DFT results

Task: estimate the r2SCAN+rVV10 result for InGaSeS₂ (space group Cmc2₁).
Answer: ρ_calc 4.66 g/cm3, decomposition energy ΔE_d (compound minus competing phases) -7 meV per atom and cohesion energy 3.66 eV per atom

Q: What does r2SCAN+rVV10 give for ordered In₀.₈Ga₀.₂N (space group Pna2₁)?
A: The ρ_calc is 6.84 g/cm3, the decomposition energy ΔE_d (compound minus competing phases) is 12 meV per atom and the cohesion energy is 3.99 eV per atom.

Task: estimate the r²SCAN result for Zr₃Ru₂CuIn₃ (space group P6̄2m).
Answer: ρ_calc 8.77 g/cm3, decomposition energy ΔE_d (compound minus competing phases) 13 meV per atom, cohesion energy 5.00 eV per atom and N(E_F) 0.51 per eV per atom

Task: estimate the r2SCAN+rVV10 result for ordered ZnTe₀.₈Se₀.₂ (space group P3m1).
Answer: ρ_calc 5.64 g/cm3, decomposition energy ΔE_d (compound minus competing phases) 23 meV per atom and cohesion energy 2.68 eV per atom

Q: What does r²SCAN give for RbK₃Mg₂Sb₂ (space group P4mm)?
A: The ρ_calc is 2.44 g/cm3, the decomposition energy ΔE_d (compound minus competing phases) is 40 meV per atom, the cohesion energy is 2.00 eV per atom and the N(E_F) is 0.19 per eV per atom.

Task: estimate the r2SCAN+rVV10 result for SrCa3Al2Ge2O12 (space group R3m).
Answer: ρ_calc 4.77 g/cm3, decomposition energy ΔE_d (compound minus competing phases) 100 meV per atom, cohesion energy 5.66 eV per atom and N(E_F) 0.39 per eV per atom

Q: What does r2SCAN+rVV10 give for Cu₂CdGeTeSe₃ (space group Cm)?
A: The ρ_calc is 5.84 g/cm3, the decomposition energy ΔE_d (compound minus competing phases) is 18 meV per atom and the cohesion energy is 3.36 eV per atom.

Q: What does r²SCAN give for Hf₂Ti₃GeO₁₂ (space group Cmm2)?
A: The ρ_calc is 6.46 g/cm3, the decomposition energy ΔE_d (compound minus competing phases) is 63 meV per atom and the cohesion energy is 6.77 eV per atom.